{"compound": "Sr2Y3N4", "space_group": "R-3m, no. 166", "method": "PBEsol", "formation energy [eV/atom]": -1.4}
{"compound": "PrNdTe2", "space_group": "R-3m, no. 166", "method": "r²SCAN+rVV10", "formation energy [eV/atom]": -1.7}
{"compound": "La2YPo3", "space_group": "P-3m1, no. 164", "method": "r²SCAN", "formation energy [eV/atom]": -1.4}
{"compound": "KNbS2", "space_group": "P6_3/mmc, no. 194", "method": "r²SCAN", "formation energy [eV/atom]": -1.4}
{"compound": "AcTiO3", "space_group": "Pm-3m, no. 221", "method": "r²SCAN", "formation energy [eV/atom]": -3.5}
{"compound": "CoPt2", "space_group": "Immm", "method": "r²SCAN", "formation energy [eV/atom]": -0.1}
{"compound": "Ru2Al4Si", "space_group": "Pnma, no. 62", "method": "r²SCAN", "formation energy [eV/atom]": -0.6}
{"compound": "MnPtO4", "space_group": "P2/m", "method": "r²SCAN+U", "formation energy [eV/atom]": -1.3}
{"compound": "Ba4Ca2LaAgHf8O24", "space_group": "Pm, no. 6", "method": "r²SCAN", "formation energy [eV/atom]": -3.5}
{"compound": "Al2GeSe", "space_group": "I-42d, no. 122", "method": "HSE06", "formation energy [eV/atom]": -0.4}
{"compound": "NiPt5H2", "space_group": "P-3m1, no. 164", "system": "spin-paired calculation", "method": "r²SCAN", "formation energy [eV/atom]": 0.1}
{"compound": "K2SnSi3As6", "space_group": "C2/c, no. 15", "method": "r²SCAN", "formation energy [eV/atom]": -0.3}